According to DFT-r2SCAN, ordered Cd0.8Hg0.2Te in Imm2 (uniaxial strain ε = +0.5% along [100]) has a lattice constant a of 4.667 Å, a lattice constant b of 23.20 Å, a lattice constant c of 6.534 Å, a density of 6.047 g/cm³, a mean distance to the nearest neighbour of 2.841 Å and a shortest distance from Cd to its first shell of neighbours of 2.839 Å. At the DFT-r2SCAN level, Al1 As3 Ga2 in Imm2 shows a longest distance from Al to its first shell of neighbours of 2.457 Å. At the DFT (LDA) level, Bi2 F2 Nb1 Sb1 in P-6m2 shows a density of states within about 0.2 eV of the Fermi level of 0.438 states/eV per atom. According to MACE-MPA-0+D3(BJ) (machine-learned potential), Ba2 O9 Pb1 Ti3 in P-3m1 has a volume of 13 Å³ per atom. According to DFT-PBE, Ga2 In1 N4 Y1 in Pmm2 (constrained to the YSc2InN4 lattice) has a mean distance to the nearest neighbour of 2.250 Å and a mean distance from the Ga site to its 6 nearest neighbours of 2.271 Å. At the AM05 level, CrSb in P63/mmc (started as wurtzite) (remark: doubtful: it includes the strain energy of another functional's geometry) shows an energy relative to the P63/mmc structure of 393.4 meV/atom. According to DFT-HSE06, Cd2 Mg1 Mn1 S4 in Pm ([100], [001] shear strain component = +5.4%) has a largest spin moment on one atom of 4.461 μB. According to MACE-MPA-0 (machine-learned potential), Cr1 Mn1 Se2 in Imm2 (remark: without LO-TO splitting) has a highest zone-center phonon of 191 cm⁻¹.